Computed values

Calculations on intermetallic Li<sub>9</sub>Hg (space group No. 166) with DFT (r2SCAN) yield a net magnetization of 0.0 Bohr magnetons per atom.
Calculations on CsCd13 (space group Fm-3c) with r²SCAN, from the Fermi surface yield a mean plasma energy ħω_p of 3.07 eV.